nitrogen dangling bond with two N–Si back bonds near the interface between SiO2 and Si3N4, 6.0 Å into the a-Si3N4 from interface 2 by HISS (remark: one site in one model; the same calculation in HSE06 missed its lab check) => effective correlation energy U_eff at charge state 0 1.40 eV
an N vacancy near the interface of Si4O5N2 on Si(001), 1.7 Å into the amorphous Si4O5N2 from interface 1, at a site bonded to 3 Si by hybrid DFT (HSE06) (remark: one site in one model; a lower state of another sort isn't counted; not converged with the cell's size; this method missed its lab check) => effective correlation energy U_eff at charge state 0 -0.97 eV